First-principles data

Within ωB97X-D3(BJ), the transition state of the gas-phase reaction Hf(CH3)2Cp2 + Si(NH2)4 → Hf(CH3)2(NH2)Cp + Si(NH2)3(cyclo[CHCHCHCHCH]) (singlet path; second reactant: a molecular model of an amino group; surface modeled: silicon nitride) (remark: another of the model's groups binds in the highest saddle, which may lie too low) is found to have an interatomic distance R(Hf-C) of the cleaving bond of 2.88 Å, a Mayer bond order of the breaking Hf–C bond of 0.27, an interatomic distance R(Si-N) of the cleaving bond of 1.79 Å, a Mayer bond order of the breaking Si–N bond of 0.94, a r_Hf–N (forming bond) of 2.34 Å and a Mayer bond index for the forming Hf-N bond of 0.50. the transition state of the gas-phase reaction Hf(MeCp)2(CH3)2 + Si(OH)(NH2)3 → Hf(OSi(NH2)3)(MeCp)2(CH3) + CH4 (singlet path; second reactant: a molecular model of a silanol on nitride; surface modeled: silicon nitride) was studied in ωB97X-D3(BJ), where its interatomic distance R(Hf-C) of the cleaving bond equals 2.55 Å, its Mayer bond order of the breaking Hf–C bond equals 0.69, its interatomic distance R(H-O) of the cleaving bond equals 1.08 Å, its Mayer bond order of the breaking H–O bond equals 0.53, its r_Hf–O (forming bond) equals 2.26 Å and its Mayer bond index for the forming Hf-O bond equals 0.42.